DFT results

DFT (LDA) predicts that tetragonal CsFSrTe in P4/nmm has a B_0 of 35 GPa.

DFT-r2SCAN predicts that a thin (001)-oriented layer of AgCu8Pt3 (~13 Å thick ({111} of the parent cubic lattice), outermost Cu replaced by Co) (remark: doubtful) has a spin polarisation in the vicinity of the Fermi level of -26.56 %.

DFT (LDA) predicts that monoclinic AgAl2Cu9Ni3 in Cm (remark: doubtful: it includes the strain energy of another functional's geometry) has a formation enthalpy of -0.01 eV/atom.

DFT-r2SCAN predicts that the neutral O vacancy (VO) in cubic FeO6Sr2Ta in Fm-3m (supercell size: 30 atoms) (remark: not the ground state; doubtful: the run may have ended in a false, metastable or unconverged electronic or spin state) has a maximum atom-resolved spin moment of 3.859 μ_B.

DFT-r2SCAN gives a Ru-on-Co substitution (RuCo) in Heusler Co2GaTi (substitution level 1/16) (remark: doubtful) a D(E) averaged from about 0.4 eV below to about 0.4 eV above E_F of 0.341 states/eV per atom, a spin polarisation in the vicinity of the Fermi level of 56.67 %, a cell spin magnetic moment of 7.047 μ_B and a maximum atom-resolved spin moment of 1.074 μ_B.

DFT-r2SCAN gives neutral antisite Fe on the Mo sublattice (FeMo) in trigonal CsFeMo2O8 in P-3 (supercell size: 36 atoms) (remark: not the ground state) a cell spin magnetic moment of 17 μ_B and a maximum atom-resolved spin moment of 4.026 μ_B.

DFT-r2SCAN gives the orthorhombic GaGe2Ir (110) surface in Cmcm (10.7 Å thick film) an E_vac − E_F of 4.51 eV.

DFT-r2SCAN gives tetragonal LaNi2O4 in I4_1/a a maximum atom-resolved spin moment of 0.490 μ_B.